Computed values

1. ThPd2Si2 in I4/mmm, biaxially strained by +2.4% in the (001) plane: r2SCAN lowest optical phonon frequency at Γ (imaginary shown as negative) 88.34 cm^-1
2. CuMg in Pm-3m, +1.5% [001]/[110] shear strain: r2SCAN lowest optical phonon frequency at Γ (imaginary shown as negative) 233.3 cm^-1
3. ordered Sc0.5Al0.5N in P3m1: PBE static dielectric constant 12
4. GaB2N2P in P3m1: PET-OMAD-S (machine-learned potential) mean atomic volume 10 A^3/atom
5. Bi5SbSeTe8, 2D sheet, -1% in-plane biaxial strain: PBEsol electron affinity (EA) 4.4 eV
6. MgHg2Te3 in I-4m2, uniaxial strain ε = -1.6% along [110]: PBEsol avg. transverse strain εT 0.667 %
7. La2NbVO8 in I-4: SevenNet-0 (machine-learned potential) (remark: without LO-TO splitting) ω_max(Γ) 800 cm^-1
8. Ta3Co8Al in C2/m: LDA N(E) within ~0.4 eV of EF 0.714 states/eV per atom